Calculated properties

harmonic transition-state theory on optB88-vdW//rev-vdW-DF2 gives the reaction RuO4* → RuO3* + O* on Ru(0001) precovered with 11.8 Si per nm² (1.02 nm² cell) (remark: the same calculation in rev-vdW-DF2 missed its lab check on clean surfaces' barriers; the layer has a lower arrangement that the search missed; the barrier may be too high, as the path starts above the reactants' lowest state; the saddle has no imaginary mode on a rigid slab; the surface itself rearranges; the layer rearranges into a lower form than its reference; may be too fast, as any rise to the separated fragments isn't counted) a log10 of the reaction probability per incident gas molecule at 300 °C of 0.0.
hybrid DFT (HSE06) gives oxygen interstitial near the heterointerface of an amorphous HfO2 film on amorphous InGaZnO4 (z = 1.4 Å into a-InGaZnO4 (z = 0 at interface 1), nearest bonded atoms 1 O at q = +2, 1 Ga and 3 Zn at q = -2) (remark: one site in one model; shallow levels aren't counted; includes a wider rearrangement of the stack; the defect moves or rebonds away from this site) a stable charge state at the VBM of amorphous InGaZnO4 of 2 e and a stable defect charge for the Fermi level at the bottom of the conduction band of amorphous InGaZnO4 of -2 e.
optB88-vdW//r2SCAN+rVV10 gives the reaction [CH3S]* + Hf(NMe2)4 → NMe2* + [CH3S]Hf(NMe2)3 (Hf(NMe2)4 = tetrakis(dimethylamido)hafnium) at a full inhibitor layer of methanethiol (bound by MeSH → CH3S* + ½ H2; 6.1 per nm²), less one molecule per cell, on clean Cu(111) (1.48 nm² of surface per supercell) (remark: not checked against measurements) a transition-state level, with the zero of energy at the separated reactants of -0.02 eV, a transition-state energy relative to the adsorbed state of 0.62 eV, a final-state energy with products adsorbed, relative to reactants at infinite separation of -0.30 eV and a reaction energy to the fully separated products, referenced to the separated reactants of 1.00 eV.
DFT (PBEsol) predicts that a rutile TiO2/ZrO2 (100) superlattice (1 and 1 cation planes in turn, stress-free, space group Cmc21, the ideal rutile cell's axes, single domain at 0 K and fixed strain) (remark: the same calculation in r2SCAN+rVV10 missed its lab check; the cell is polar, so this may be a frozen ferroelectric's response; undoped rutile TiO2 comes out much too soft) has a k value normal to the layers between fields of ±1 MV/cm of 42.1, an induced polarization P_ind (1 MV/cm, E ⊥ layers) of 3.64 μC/cm² and a stored energy density at an out-of-plane field of 1 MV/cm of 1.81 J/cm³.
r2SCAN on r2SCAN+rVV10 geometries predicts that the reaction Si-H + HF → Si-F + H2 of one molecule with one Si-H bond in hydrogenated amorphous silicon carbide (SiC:H) with 42% H (modelled as Si40C44H60) (at the bond with the lowest transition state found) (remark: barely checked against measurements; the glass is a bond-switching model; probably about 0.2 eV too low, to judge by coupled cluster on molecules) has an activation barrier ΔE‡ referenced to the molecule's most stable precursor state at the bond of 1.19 eV.
r2SCAN-D4/SMD//B3LYP-D4 gives the aqueous GaCl2(H2O)-PH2 + H3PO4 reaction (Ga–P cleavage, GaP cluster model) (3 additional explicit water molecules, 1 M etchant, pathway in which the metal first binds the incoming group) (remark: this method missed its lab check; includes the metal's uptake of water; the metal may hold too few waters) a free energy of the product complex with respect to the isolated reactants at 25 °C of -21.2 kJ/mol.
r2SCAN+rVV10//rev-vdW-DF2 gives the reaction PtCl* + H* → Pt* + HCl* on Si-terminated PtSi(011) (axes b < a < c) (remark: the same calculation in rev-vdW-DF2 missed its lab check; only an estimate, as no saddle converged) a transition-state energy relative to the separately adsorbed reactants of 2.04 eV.
PBEsol ΔSCF on r2SCAN geometries predicts that a tin dopant on a germanium site in zinc blende Si0.5Ge0.5 (an ordered alloy, charge 0, atom: Si with 3 Ge at 2.39 Å and 1 Sn at 2.54 Å, 2.5 Å from the defect) (remark: such values missed their lab check; metastable, as the same atoms form a lower defect; one k-point can split like atoms by about 0.3 eV; the frozen core may make Si's shifts 10 to 20% too large) has a Si 2p core-level binding energy shift from the defect-free crystal of -0.15 eV.
HSE06 on r2SCAN geometries predicts that a Ga atom (bonded to 4 O; 3.48 Å from the defect) at interstitial H (charge +1; as a hydroxyl; nearest metals Zn at 2.4 Å, Ga at 2.5 Å, Zn at 2.7 Å, Zn at 3.3 Å and Zn at 3.3 Å) in low-density amorphous InGaZnO4 (4.75 g/cm³) (remark: such values missed their lab check; a learned potential made the glass; includes a lasting rearrangement of the glass) has a quadrupole interaction constant C_Q of the ⁷¹Ga nucleus of -24.3 MHz.
DFT (r2SCAN) gives a zinc dopant on a silicon site in low quartz (silicon(IV) oxide) (μ_tot(q = -1) = 1 μB, μ_tot(q = -2) = 0 μB) a generalized coordinate change ΔQ, charge states -1/-2 of 2.43 amu^½ Å and a largest single-atom relaxation between charge states -1 and -2 of 0.23 angstrom.
DFT (r2SCAN) gives an In atom (bonded to 5 O; 3.67 Å from the defect) at interstitial H (charge -1; as H on metal; nearest metals In at 1.8 Å, In at 2.0 Å, In at 2.8 Å, In at 3.2 Å and In at 3.3 Å) in In2O3 with an amorphous structure (remark: such values missed their lab check, which had only other elements; a learned potential made the glass; usually not the lowest form at this charge) a ¹¹⁵In quadrupolar coupling constant C_Q of 124 MHz and an EFG asymmetry parameter η of 0.63.
ωB97M-V/C-PCM//B3LYP-D4 gives the oxidation of the Ge–Ge bond in the germanium cluster model GeH(GeH3)F–GeH3 by peracetic acid in aqueous solution (alternative to the lowest reaction path found, via single-step oxidation, 3 extra explicit waters, c(etchant) = 1 mol/L) (remark: this method missed its lab check; probably too high, as this functional overestimates saddles with a long O-O bond; ωB97M-V's barriers for Ge and SiGe are far above those from measured etch rates) a largest free energy barrier at 25 °C measured from the reactants or any preceding minimum of 135.5 kJ/mol.
hybrid DFT (HSE06) predicts that an arsenic-vacancy complex in diamond (carbon) (charge 0, spin 1/2, about C2h symmetry, nucleus: C with 4 C at 1.52 to 1.55 Å, 2.44 Å from the atom with the most spin, mean of 4 alike) has an A(¹³C) principal value (smallest in magnitude) of 5.33 MHz, an A(¹³C) principal value (second largest in magnitude) of 5.46 MHz, a largest-magnitude principal value of the ¹³C hyperfine tensor of 12.0 MHz and a core contribution to A_iso(¹³C) of -2.27 MHz.
ωB97M-V/SMD//B3LYP-D4 predicts that the reaction of Br2 with SiH2(SiH3)2 in water to give HBr and SiHBr(SiH3)2 (in pure water, 1 M undissociated molecules, continuum solvation only) (remark: checked against only a few measurements) has a change in Gibbs energy on reaction at 25 °C of -189.7 kJ/mol and an electronic energy of reaction of -192.0 kJ/mol.
LAK with a full core hole on r2SCAN geometries predicts that an O atom (neighbours In at 2.12 Å (which has 6 O), Zn at 2.14 Å (5 O), In at 2.16 Å (5 O), Zn at 2.17 Å (5 O)) in a-InGaZnO (In:Ga:Zn = 1:1:2) (quenched structure 2, no defects, broadening of 1 eV, energy axis shifted so the ZnO peak matches experiment) (remark: not checked against measurements; a learned potential made the glass) has an O K-edge XANES peak height (absolute cross section, peak 1 of 3) of 0.80 Mb, an O K-edge absorption cross section at the 2nd of 3 peaks of 0.78 Mb and an O K-edge XANES peak cross-section (peak 3 of 3) of 0.34 Mb.
harmonic transition-state theory on r2SCAN+rVV10//rev-vdW-DF2 gives the C54-TiSi2(111) surface step SiH2Cl2(a) → SiHCl2(a) + H(a) (Si-terminated, 3.7 N(CH3)2/nm² preadsorbed) (slab area 1.36 × 10⁻¹⁴ cm² per cell) (remark: the same calculation in rev-vdW-DF2 missed its lab check on clean surfaces' barriers; the layer rearranges into a higher form than its reference, and a lower one may exist) a log10 of the reverse rate coefficient in s⁻¹ per surface site at 300 °C, for unit coverages of the reacting species of 5.3 and a log10 γ (reaction probability per gas-phase collision with the surface, no blocking by the layer, 300 °C) of -4.6.
a mean-field microkinetic model on optB88-vdW//rev-vdW-DF2 (worse than guessing on published processes) gives AB-type thermal ALD of CoSi on Co/Si-terminated CoSi(100) (A = Co(iPr-dad)2, B = SiH3Cl) (doses: 10 Pa for 2 s then 100 Pa for 10 s, with 5 s purges, iPr-dad: 1,4-diisopropyl-1,4-diazabutadiene) (remark: this model missed its lab check; growth from the precursor alone may be false; the model has no sink for the precursor's carbon, so any that stays limits growth; no growth of CoSi, with solid SiC favoured; that may be false, as this functional puts deposition too far uphill) a net number of Co atoms deposited per unit area per cycle at 300 °C of 0.0060 atoms/nm², a net number of Si atoms deposited per unit area per cycle at 300 °C of 0.012 atoms/nm², a net number of Co atoms deposited per unit area per cycle at 400 °C of 0.049 atoms/nm² and a net number of Si atoms deposited per unit area per cycle at 400 °C of 0.099 atoms/nm².
CCSD(T)//ωB97X-D3(BJ) predicts that the gas-phase dissociation SiH3CH2SiH2Me → SiH3CH2SiHCH3 + H (parent molecule: 1,3-disilabutane) (remark: not checked against measurements) has a BDE(0 K) of 3.94 eV.
HSE06 on r2SCAN geometries predicts that an O atom (bonded to 1 Ga and 2 Zn; 3.02 Å from the defect) at an O vacancy holding one H (charge +1; as H on metal; the missing O was bonded to 2 Ga and 2 Zn; nearest metals Ga at 1.9 Å, Zn at 2.1 Å, Zn at 2.5 Å, Ga at 3.0 Å and Zn at 3.1 Å) in a-InGaZnO (In:Ga:Zn = 1:3:6) (remark: such values missed their lab check; a learned potential made the glass) has a C_Q(¹⁷O) of 5.74 MHz.
HSE06 on r2SCAN geometries predicts that an In atom (bonded to 5 O; 3.76 Å from the defect) at interstitial H (charge +1; as a hydroxyl; nearest metals In at 2.6 Å, In at 2.6 Å, In at 2.7 Å, In at 3.1 Å and In at 3.3 Å) in amorphous In-Ga-Zn oxide (In:Ga:Zn = 3:1:2) (remark: such values missed their lab check, which had only other elements; a learned potential made the glass; the sign means little, as η is near 1) has a ¹¹⁵In quadrupolar coupling constant C_Q of -122 MHz.
optB88-vdW//rev-vdW-DF2 gives the surface reaction HCO_ads → CH_ads + O_ads on Mo(110) with 10.7 × 10¹⁴ cm⁻² of preadsorbed O (slab area 1.12 × 10⁻¹⁴ cm² per cell) (remark: not checked against measurements; the layer has a lower arrangement that the search missed) a reaction energy E_rxn, non-interacting separate adsorbates of -1.35 eV.
LAK + Boltzmann transport with a constant mean free path predicts that Sc2Pd (space group Fd-3m, #227) (at the r2SCAN equilibrium geometry) (remark: not checked against measurements; it has a gap, or nearly one, in some functional, so may be no metal) has an orbital contribution to the transverse MR ratio (3-axis avg., B·λ = 100 T·nm) of 1.6 %, an orbital contribution to the transverse MR ratio (3-axis avg., B·λ = 1000 T·nm) of 47 %, an orbital Δρ_∥/ρ_0 averaged over three axes at Bℓ = 100 T·nm of 0.91 % and an orbital Δρ_∥/ρ_0 averaged over three axes at Bℓ = 1000 T·nm of 19 %.
PBE0-D3(BJ) gives gaseous InMe3(PMe3) a total dipole moment of 5.12 D, a highest occupied molecular orbital eigenvalue, ε_HOMO of -6.32 eV, a calculated frontier orbital energy gap of 5.83 eV, a zero-point vibrational correction of 575.7 kJ/mol, an entropy at 298 K and standard pressure of 542 J/(mol K) and a harmonic frequency of the strongest IR band of 696 1/cm.
ωB97M-V/SMD//B3LYP-D4 gives the aqueous oxidation of the Si-Si bond of SiH2(OH)-SiH2PH2 (a cluster model of phosphorus-doped silicon) by H2O2 (1 M etchant, +3 explicit H2O, multi-step oxidation) (remark: this method missed its lab check) a free energy of the pre-reaction complex with respect to the isolated reactants at 25 °C of 26.5 kJ/mol, a free energy of intermediate 1 (adduct) at 25 °C with respect to the separated reactants of 81.5 kJ/mol, a ΔG(TS2, 2 H transfers) vs. separated reactants at 25 °C of 86.8 kJ/mol, a ΔG(IM2) relative to isolated reactants (adduct, T = 25 °C) of 41.4 kJ/mol, a Gibbs energy of the third transition state relative to the separated reactants (Si-O forms, Si-Si breaks, O-O breaks and 3 H transfers, 25 °C) of 92.2 kJ/mol and a free energy of the product complex with respect to the isolated reactants at 25 °C of -519.4 kJ/mol.